DFT results

formula, space group, case, method, result
Si3Sb4, #176, -, LDA, lowest zone-centre optic mode frequency (negative when imaginary) -98.76 cm⁻¹
VRhZn, P4/nmm, -1% biaxial strain in the (001) plane, GGA-PBEsol, lowest zone-centre optic mode frequency (negative when imaginary) 96.76 cm⁻¹
Rb2Ga2SiGe, P-6m2, "+3% biaxial strain in the (0001) plane, other dimensions held", LDA, lowest zone-centre optic mode frequency (negative when imaginary) 42.45 cm⁻¹
In5GaSe3S3, #156, -, r2SCAN+D3(BJ), lowest zone-centre optic mode frequency (negative when imaginary) 15.54 cm⁻¹
SrAlSn, #187, -, PET-OMat-S (machine-learned potential), lowest zone-centre optic mode frequency (negative when imaginary) -52.86 cm⁻¹
TaIr, #65, -, MACE-MPA-0 (machine-learned potential), lowest zone-centre optic mode frequency (negative when imaginary) -56.07 cm⁻¹
ordered Ga0.75Al0.25P0.25Sb0.75, #8, -, MACE-MPA-0 (machine-learned potential), lowest zone-centre optic mode frequency (negative when imaginary) 51.87 cm⁻¹
Ti3Au, #123, biaxially strained by -1% in the (001) plane, HSE12s, lowest zone-centre optic mode frequency (negative when imaginary) 105.3 cm⁻¹
Co4Pt5, #139, -, EAM (force field), lowest zone-centre optic mode frequency (negative when imaginary) 92.85 cm⁻¹
Nb2Pd, #69, -, r²SCAN, lowest zone-centre optic mode frequency (negative when imaginary) 84.35 cm⁻¹
Ta8Pd, #139, -, r²SCAN, lowest zone-centre optic mode frequency (negative when imaginary) 90.70 cm⁻¹
ordered MgBr0.5I1.5, #6, +3% uniaxial strain parallel to [010], LDA, lowest zone-centre optic mode frequency (negative when imaginary) 64.62 cm⁻¹
Ba2AgCuTe2F2, #115, at 4 GPa, r²SCAN, lowest zone-centre optic mode frequency (negative when imaginary) 17.11 cm⁻¹; average high-frequency dielectric constant 6.089; mean long-wavelength refractive index 2.468
Li2TlGaS4, I-4, on the lattice of Li2TlGaSe4, r²SCAN, lowest zone-centre optic mode frequency (negative when imaginary) 81.98 cm⁻¹; average high-frequency dielectric constant 5.192; mean long-wavelength refractive index 2.279
Mo3S3Se2Te, #156, +1.6% uniaxial strain parallel to [1-100], r2SCAN+D3(BJ), lowest zone-centre optic mode frequency (negative when imaginary) 21.08 cm⁻¹
L12 TiPd3, -, biaxially strained by -1% in the (001) plane, WC, lowest zone-centre optic mode frequency (negative when imaginary) 144.9 cm⁻¹